Computed values

SrGa<sub>2</sub>P<sub>2</sub> (#194) by HSE06 -> computed E<sub>g</sub> 0.7 eV
Li<sub>2</sub>MnP<sub>4</sub>O<sub>12</sub> (#62) by HSE06 -> computed E<sub>g</sub> 5.7 eV
Ba<sub>3</sub>Y<sub>2</sub>WO<sub>9</sub> (#164) by HSE06 -> computed E<sub>g</sub> 3.9 eV
LaAu3Sb2 (P-1) by r²SCAN -> computed E<sub>g</sub> 0.0 eV
Cs<sub>2</sub>RbGaBi<sub>2</sub> (#72) by HSE06 -> computed E<sub>g</sub> 0.6 eV
SrNiRhGe2 (I-4m2) by r²SCAN -> computed E<sub>g</sub> 0.0 eV
Na<sub>3</sub>Cd<sub>2</sub>NpS<sub>6</sub> (#12) by HSE06 -> computed E<sub>g</sub> 1.6 eV
CaCoN (#123) by HSE06 -> computed E<sub>g</sub> 0.8 eV
BeFe<sub>2</sub>Br<sub>8</sub> (#1) by HSE06 -> computed E<sub>g</sub> 2.8 eV
MgZnSe2 (Cm) by HSE06 -> computed E<sub>g</sub> 3.0 eV
CaPdZn (#62) by r²SCAN -> computed E<sub>g</sub> 0.0 eV
KAgPuBr6 (P-31c) by r2SCAN+U -> computed E<sub>g</sub> 0.5 eV